At the the RPA on a reaction (on r2SCAN's orbitals) level, Mn4Rh3Pt (P4/mmm, no. 123) shows a random-phase approximation (RPA) energy change ΔE on releasing solid manganese of 0.58 eV per Mn atom.